Simulation summary

Q: What does HSE06 hybrid DFT give for a neutral missing Te atom (VTe) (next to 3 Zn) in a sheet of SnZnTe2 (supercell of 36 atoms)?
A: The calculated maximum gap around the Fermi energy is 1.160 eV and the calculated E_LUMO − E_HOMO is 0.512 eV.

Q: What does HSE06 hybrid DFT give for Se-site S (SSe) in triclinic KAgCdSe2 (P-1) (1 out of 12)?
A: The calculated maximum gap around the Fermi energy is 2.430 eV and the calculated E_LUMO − E_HOMO is 2.430 eV.